pristine β-Si₃N₄(0001), N atom (in C10H29N5Ta; bonded to 2 C and Ta, and to Si of the surface; N-C 1.48 to 1.49 Å, N-Ta 2.58 Å, N-surface Si 1.80 Å) of reacted Ta(NMe2)5 (split into C8H23N4Ta (on N and Si), H (on N) and C2H6N (on Si)), coverage 0.67 per nm² / r²SCAN ΔSCF on r²SCAN+rVV10 geometries (remark: not checked against measurements; the surface is metastable, as it has a lower form; other products may be lower) / ΔBE(N 1s) referenced to N with 2 C neighbors and one Ta neighbor in gaseous Ta(NMe2)5, 5-atom average 1.99 eV / initial-state part of the N 1s shift relative to N bonded to 2 C and Ta in gaseous Ta(NMe2)5, a mean over 5 such atoms 2.86 eV / ΔEFS(N 1s) relative to N bonded to 2 C and Ta in gaseous Ta(NMe2)5, mean over 5 such atoms -0.87 eV